Computed values

## orthorhombic Pbcn HfO<sub>2</sub>, +2% biaxial strain relative to the polar phase's (111) plane, lowest-energy orientation for this phase
r2SCAN meta-GGA results
remark: not checked against measurements
total energy relative to the ferroelectric orthorhombic (Pca2_1) film: 19.8 meV per formula unit

## antipolar orthorhombic (Pbca) HfO2 with Mg on 3.12% of the cation sites and compensating vacancies on 1.56% of the O sites, clamped to the polar phase's (111) plane at -3% biaxial strain, in its own lowest orientation, one quasi-random Hf31MgO63 cell
DFT-LDA results
remark: not checked against measurements
total energy relative to the ferroelectric orthorhombic (Pca2_1) film: -25.1 meV per formula unit